{"formula": "Sm₂SiO₄Se", "sg": "No. 57", "case": "O 1s, reference: IrO2, in space group 136", "xc": "DFT (r2SCAN)", "binding energy EB (E_VBM = 0) [eV]": 530.81, "core-level binding energy shift [eV]": 0.81, "initial-state contribution to the core-level shift [eV]": -1.17, "final-state relaxation component of ΔBE [eV]": 1.98}
{"formula": "La₃AgO₆", "sg": "No. 10", "xc": "r²SCAN + SOC", "remark": "The undoped crystal's own electrons and holes change the coefficient by 10 μV/K or more up to 10¹⁸ per cm³ at 900 K, and the second set's often at heavier doping and lower temperature too. Those values hang on the gap, and on giving electrons and holes the same relaxation time. r2SCAN usually makes a gap too narrow. HSE06 gives these bands a gap of 2.47 eV", "intrinsic electrical conductivity in the most conductive direction divided by the relaxation time at 900 K [×10¹⁸ per Ω m s]": 0.0032, "σ2/τ (undoped, 900 K) [×10¹⁸ per Ω m s]": 0.0015, "undoped electrical conductivity over relaxation time along the third principal axis at 900 K [×10¹⁸ per Ω m s]": 0.00042}
{"formula": "PtOF₂", "sg": "No. 29", "xc": "DFT (r2SCAN)", "refractive index na (E ∥ a)": 2.557, "refractive index for light polarized along the b axis": 1.980, "refractive index for light polarized along the c axis": 2.537}
{"formula": "LaYV₂O₈", "sg": "No. 119", "xc": "DFT (r2SCAN)", "remark": "signs depend on the cell's orientation", "ionic Pockels tensor component r13^ion [pm/V]": 0.57, "ionic Pockels tensor component r51^ion [pm/V]": 0.25}
{"formula": "MgTiF₆ (magnesium fluorotitanate)", "sg": "No. 148", "case": "hole carriers", "xc": "HSE06 + SOC", "remark": "The holes are so heavy that they may hop rather than move in bands, which the calculation assumes", "thermoelectric power (TEP) at 300 K with doping of 1e+18 per cubic centimetre [μV/K]": 840, "thermoelectric power (TEP) at 300 K with doping of 1e+19 per cubic centimetre [μV/K]": 642, "thermoelectric power (TEP) at 300 K with doping of 1e+20 per cubic centimetre [μV/K]": 444, "thermoelectric power (TEP) at 300 K with doping of 1e+21 per cubic centimetre [μV/K]": 251}
{"formula": "AuSe₂O₅", "sg": "No. 15", "case": "at 300 K", "xc": "r²SCAN+rVV10", "phonon frequency at which cumulative κ_lat reaches 50% of the total [cm^-1]": 34, "phonon frequency at which cumulative κ_lat reaches 90% of the total [cm^-1]": 152}
{"formula": "CdGaPS", "sg": "R3m", "case": "at 300 K", "xc": "DFT (r2SCAN)", "frequency at 50% cumulative lattice thermal conductivity for 100 nm grains [cm^-1]": 74, "frequency at 90% cumulative lattice thermal conductivity for 100 nm grains [cm^-1]": 135}
{"formula": "cadmium metagermanate ilmenite", "sg": "No. 148", "case": "mobile electrons", "xc": "HSE06 + SOC", "thermoelectric power (TEP) at 900 K with doping of 1e+18 per cubic centimetre [μV/K]": -455, "thermoelectric power (TEP) at 900 K with doping of 1e+19 per cubic centimetre [μV/K]": -262, "thermoelectric power (TEP) at 900 K with doping of 1e+20 per cubic centimetre [μV/K]": -100}
{"formula": "LaNi₂Al₅", "sg": "No. 71", "xc": "DFT (r2SCAN)", "electrical resistivity along the a axis at 300 K [micro-ohm cm]": 9.2, "electrical resistivity along the b axis at 300 K [micro-ohm cm]": 14, "c-axis resistivity at 300 K [micro-ohm cm]": 12}
{"formula": "RbBaPS₄", "sg": "No. 62", "case": "at 300 K", "xc": "r²SCAN+rVV10", "phonon thermal conductivity along the a axis [W/(m·K)]": 0.37, "phonon thermal conductivity along b [W/(m·K)]": 0.52, "κL along c [W/(m·K)]": 0.40}
{"formula": "SrAgAs", "sg": "P63/mmc", "xc": "DFT (r2SCAN)", "single-axis rms displacement u_rms (Sr, 298 K) [Å]": 0.103, "single-axis rms displacement u_rms (Ag, 298 K) [Å]": 0.112, "single-axis rms displacement u_rms (As, 298 K) [Å]": 0.102}
{"formula": "ZrBeSi", "sg": "P63/mmc", "case": "holes", "xc": "r²SCAN + SOC", "remark": "The undoped crystal's own electrons and holes change the coefficient by 10 μV/K or more up to 10²¹ per cm³ at 300 K, up to 10²¹ at 600 K and up to 10²¹ at 900 K, and the second set's often at heavier doping and lower temperature too. Those values, of which some even have their sign reversed, hang on the overlap, and on giving electrons and holes the same relaxation time. HSE06 gives these bands no gap", "maximum power factor per unit relaxation time (PF/τ) at 300 K [×10¹⁰ W/(m K² s)]": 13, "maximum power factor per unit relaxation time (PF/τ) at 600 K [×10¹⁰ W/(m K² s)]": 19, "maximum power factor per unit relaxation time (PF/τ) at 900 K [×10¹⁰ W/(m K² s)]": 15}